* monoclinic AgCsS3(010) slab in No. 15, 12.9 Å thick: DFT (r2SCAN) average nearest-neighbour interatomic distance 2.437 Å, z_max − z_min of the slab's atomic positions 11.58 Å, closest atom–atom distance 2.084 Å
* Zr5Mo in P4/mmm, (101) surface, 12.7 Å film: SOGGA (remark: doubtful: the cells may differ in a second way, such as a distortion that only some of them made, so their differences needn't come from the stated change) density of states N(E) averaged over approximately EF ± 0.2 eV 1.292 states/eV per atom
* tetragonal Rh5FeSc2B2 in No. 127, point defect Ta_Sc, 1 in every 8 substituted: DFT (r2SCAN) ΔE_sub 1.73 eV
* monoclinic AuAgK2S2(010) slab in No. 12, 12.6 Å thick: hybrid DFT (HSE06) surface energy per unit area 0.17 J/m²
* rhombohedral LaSrAsS(11-20) slab in No. 160, 6.5 Å thick: GW (G₀W₀@PBEsol) theoretical bandgap 1.42 eV
* cubic InNi4Pd in No. 216, point defect Cu_Ni, doped with 25% copper: hybrid DFT (HSE06) density of states N(E) averaged over approximately EF ± 0.4 eV 0.486 states/eV per atom
* La2Ru2CGe2 in C2/m, S substituting for C, 1 in 4: vdW-DF3-opt1 density of states N(E) averaged over approximately EF ± 0.4 eV 0.553 states/eV per atom
* VSiTe in P4/nmm, I substituting for Te, 1 in 8: r2SCAN+D3(BJ) ΔE_sub 0.22 eV